ordered In0.75Al0.25P0.75As0.25 in Cm, neutral F_{i}, 32-atom cell
functional: DFT-r2SCAN
greatest distance moved by any host atom: 0.471 angstrom

ordered AgAlS0.5Te1.5 in C2
functional: DFT-PBEsol
remark: doubtful
static k value: 10.6

MoNi2 in P6/mmm
functional: HSEsol
electronic density of states near the Fermi level (within about 0.4 eV): 0.629 states/eV per atom

Ru3PtAl4 in R-3m, neutral Ru_{Al} (8-fold site), 32-atom cell
functional: MGGAC
electronic density of states near the Fermi level (within about 0.4 eV): 0.407 states/eV per atom

Ca2SnO4 in Pbam, Ba substituting for Ca, 1 in 8
functional: DFT-HSE06
computed largest gap near EF: 4.210 eV
computed ε(lowest unoccupied) − ε(highest occupied): 4.210 eV
experiment: undoped Ca2SnO4 (Pbam): band gap 5.05 eV

RbAg3Se2 in P-3m1
functional: DFT-HSE06
shear modulus (VRH average): 5.69 GPa
Young's modulus (Voigt–Reuss–Hill average): 14.35 GPa
elastic constant C11: 23.87 GPa
elastic constant C12: 9.86 GPa
elastic constant C13: 6.40 GPa
elastic constant C33: 9.19 GPa

(11-20) Nb4ZnSnC2 surface in P-6m2, 6.3 Å film
functional: DFT-r2SCAN
surface energy per unit area: 2.16 J/m2

ordered Hf0.5Zr0.5Mo2O8 in C2/m
functional: SG4
hole effective mass (harmonic mean over directions): 2.190 m₀

MgAgSe2O6 in C2/m, neutral O_{i}, 30-atom cell
functional: DFT-r2SCAN
greatest distance moved by any host atom: 0.247 angstrom

In6N2P3Sb in Pm, Te_{P} (site 2 of 3), 1 in 6
functional: r2SCAN+SOC
substitutional energy: 0.35 eV

Cs2LaBiSe4 in P2/m, Zn substituting for Bi, 1 in 4
functional: DFT-HSE06
net spin magnetization integrated over the cell: 1 μ_B
maximum site-projected spin moment: 0.277 μ_B

Zr2NiCu in P21/m, (010) surface, 4.1 Å film
functional: r2SCAN+rVV10
workfunction: 3.97 eV

Ru3Co3Ni2Al4 in P2/m
functional: MS-PBEl
electronic density of states near the Fermi level (within about 0.4 eV): 0.729 states/eV per atom
degree of spin polarisation around EF: -0.39 %
maximum site-projected spin moment: 1.207 μ_B

(10-10) In2AlN3 surface in P-3m1, 10.9 Å film
functional: DFT-r2SCAN
avg. NN distance rNN: 2.102 angstrom
slab thickness between the outermost nuclei: 10.21 angstrom
closest atom–atom distance: 1.888 angstrom

HgZn3Se3Te in Pm
functional: DFT (LDA)
heat of formation: -0.38 eV per atom

MoWS2Se2 in P2/m
functional: DFT (LDA)
hole effective mass (harmonic mean over directions): 0.900 m₀